An O atom (bonded to 2 In and 1 Ga; 3.78 Å from the defect) at an O vacancy (charge 0; the missing O was bonded to 1 Ga and 3 Zn; nearest metals Ga at 1.6 Å, Zn at 1.8 Å, Zn at 1.8 Å, Zn at 3.1 Å and Ga at 3.4 Å) in a-InGaZnO4 obtained at a quenching rate of 3 K ps⁻¹ was studied in LAK on r²SCAN geometries (remark: such values missed their lab check; a learned potential made the glass), where its electric quadrupole coupling constant C_Q of the O-17 nucleus equals 5.21 MHz.